r²SCAN+rVV10 run on F-Si(100) surface (2×1, 1 F on each dimer atom), etch step (*Si)2(*SiF)Si• + CH3Cl(g) → (*Si)2(*SiF)SiCl + CH3(g) (the dangling bond taking Cl from CH3Cl), 1.18 nm² supercell finished: r(Si–Cl) (newly formed bond, product) = 2.06 Å
r²SCAN+rVV10 run on amorphous SiO2 with a surface OH density of 4.1 nm⁻², etch step (*O)3SiF + Cl2(g) → (*O)2SiClF + *OCl (Cl2 breaking the Si-O back bond), Si site with initial bond lengths Si-F 1.58 Å and Si-O 1.60, 1.61, 1.63 Å, breaking the 1.63 Å bond, 1.45 nm² cell (remark: one patch of a glass that a learned potential made; one site of one small amorphous model; the reference surface relaxed to a lower form; the surface is metastable, as it has a lower form) finished: r(Si–Cl) (newly formed bond, product) = 2.02 Å, r(O–Cl) (newly formed bond, product) = 1.69 Å
r²SCAN+rVV10 run on β-Si3N4(0001) surface with 6.0 Cl atoms and 6.0 NH groups per nm², etch step (*N)2(*NH)SiCl + HCl(g) → (*N)2SiCl2···*NH2 (HCl adding across the Si-N back bond (to *NH)), 1.50 nm² supercell finished: r(Si–Cl) (newly formed bond, product) = 2.28 Å, r(N–H) (newly formed bond, product) = 1.03 Å
r²SCAN+rVV10 run on Si0.5Ge0.5(100)-(2×1) with its dimer atoms each bearing one Cl, etch step (*Si)SiCl3 + Cl2(g) → *SiCl + SiCl4(g) (Cl2 breaking the last Si-Si back bond; once the site has reacted with 2 Cl2), surface unit cell of 1.22 nm² (remark: includes the strain of a crowded layer; one random arrangement of the alloy) finished: length of the Si–Cl bond formed in the reaction, in the product geometry = 2.05 Å